Simulation summary

formula & space group & functional & result \\
\hline
MgCdCo$_2$O$_4$ & No. 65 & DFT (r2SCAN) & density of states within about 0.2 eV of the Fermi level 0.474 states/eV per atom; spin polarisation near the Fermi level -79.96 %; largest spin moment on one atom 2.683 μB \\
Al₄GeSe₁₀Zr & Amm2, orthorhombic & SevenNet-0 (machine-learned potential) & energy of formation -0.7 eV per atom \\